Calculated properties

Si(100)-(2×1) with the dangling bond of each dimer atom saturated by H, band of the umbrella of CH3 bonded to C (3 modes per cell) at the reacting site after the step Si-H* + Hf(NEtMe)4 → Si-Hf(NEtMe)3* + HNEtMe, supercell cross-section 1.2 nm² / DFT-PBEsol (remark: not checked against measurements; the product may have lower forms; rough, from few k-points) / I$_{IR}$ per cell (in-plane, x + y): 63 km/mol
β-Si3N4(0001) with 6.0 NH2 and 6.0 NH per nm², band of the bend of CH bonded to two C and Hf (the 2nd highest in wavenumber of 5 such; 3 modes per cell) at the reacting site after the step N-H* + Hf(MeCp)2Me(OMe) → N-Hf(MeCp)2(OMe)* + CH4, 1.5 nm² cell / DFT-PBEsol (remark: not checked against measurements; the product may have lower forms; rough, from few k-points) / I$_{IR}$ per cell (in-plane, x + y): 9.2 km/mol